Q: What does DFT-r2SCAN give for the complex formed by a H interstitial and a vacant O site (H_i–Va_O) in α-Al2O3 (charge -1) (remark: such values missed their lab check, which had only other elements)?
A: The initial-state Al 2p binding-energy shift from the perfect crystal (one atom 1.5 Å from the defect's centre) is -0.57 eV, the initial-state Al 2p binding-energy shift from the perfect crystal (one atom 1.7 Å from the defect's centre) is -0.92 eV, the initial-state Al 2p binding-energy shift from the perfect crystal (one atom 2.3 Å from the defect's centre) is -0.83 eV, the initial-state Al 2p binding-energy shift from the perfect crystal (one atom 2.4 Å from the defect's centre) is -0.80 eV, the initial-state Al 2p binding-energy shift from the perfect crystal (one atom 3.0 Å from the defect's centre) is -0.36 eV and the initial-state Al 2p binding-energy shift from the perfect crystal (one atom 3.1 Å from the defect's centre) is -0.28 eV.